First-principles data

compound & system & theory & remark & O 1s binding energy (referenced to the vacuum level of the adsorbate-free surface, calibrated to one measured line) [eV] & XPS chemical shift of O 1s from the substrate component [eV] \\
\hline
hydroxylated m-HfO$_2$($\bar{1}$11) with 2.3 terminal OH, 2.3 bridging OH and 2.3 H$_2$O per nm² & O atom (bonded to C, and to Hf of the surface) of intact adsorbed Mo(CO)6, adsorbate coverage of 0.76 per nm² & PBEsol ΔSCF on r2SCAN+rVV10 geometries & its lab check passed, but had no case like this & 539.24 & 4.35 \\